DFT results

At the HSE06 ΔSCF on r2SCAN+rVV10 geometries level, a surface Ga atom (bonded to 3 O, and to N of the adsorbate; 0.1 Å below the adsorbate-free surface's top heavy atom) beside intact adsorbed aniline on bare β-Ga2O3(010) (coverage 0.73 per nm²) (remark: its lab check passed, but had no case like this; the surface is metastable, as it has a lower form) shows a Ga 2p3/2 CLS relative to the substrate component of -0.16 eV. According to HSE06 ΔSCF on r2SCAN+rVV10 geometries, a surface Ga atom (bonded to 3 N, and to N of the adsorbate; level with the adsorbate-free surface's top heavy atom; Ga-N 1.92 to 1.96 Å, Ga-adsorbate N 1.96 Å) beside intact adsorbed Sn(NMe2)4 on bare GaN (10-10) substrate (coverage 1.01 per nm²) (remark: its lab check passed, but had no case like this) has a Ga 2p3/2 CLS relative to the substrate component of 0.45 eV.